Simulation summary

* short-circuited W(110)/ZrO2(001)/W(110) capacitor with a polar Pca2_1 film, 8 cation planes thick, bcc W strained to fit the film, abrupt single-domain model, polarization counted from cubic fluorite, with 1/2 O removed and 1/2 F added for each outermost cation at its top interface, polarized away from the top interface, at the interface that the polarization points toward: r2SCAN+rVV10 (remark: not checked against measurements) height of the first electrode layer above the film's outermost cations 2.55 Å, intralayer buckling of the electrode's 1st layer 0.34 Å, total Bader charge in the interface-side half of the electrode slab 0.01 e/nm², average Bader charge of the film's outermost O atoms -1.26 e, maximum height of the film's O atoms above its outermost cation plane 0.92 Å